Calculations on Ru2HfSi in Fm-3m with r2SCAN+rVV10 yield a shear modulus μ of 126 GPa and an elastic modulus of 323 GPa.